Calculated properties

compound & space group & case & theory & result \\
\hline
AgCl & P63/mmc & - & PET-OMAD-S (machine-learned potential) & lowest optical phonon at the zone centre (negative if imaginary) -58.89 cm⁻¹ \\
Zn3CdMgTe5 & R3m, no. 160 & - & r2SCAN & lowest optical phonon at the zone centre (negative if imaginary) 24.16 cm⁻¹; mean electronic relative permittivity 7.101; long-wavelength refractive index (mean over directions) 2.665 \\
Ga2ZnSeSTe2 & P1, no. 1 & -3% biaxial strain in the (100) plane & r2SCAN & lowest optical phonon at the zone centre (negative if imaginary) 69.47 cm⁻¹; mean electronic relative permittivity 7.794; long-wavelength refractive index (mean over directions) 2.792 \\
WNi6Zn & P4/mmm & +2% biaxial strain in the (001) plane, other dimensions held & PBEsol & lowest optical phonon at the zone centre (negative if imaginary) 129.1 cm⁻¹ \\